First-principles data

| crystal | system | functional | length of the N–H bond [Å] | length of the N–C bond [Å] | height h above the top non-H atom of the adsorbate-free slab [Å] |
|---|---|---|---|---|---|
| pristine platinum (111) substrate | N atom (bonded to 2 H and C) of intact adsorbed aniline, surface coverage 0.94 nm⁻² | r²SCAN+rVV10 | 1.01 | 1.35 | 2.9 |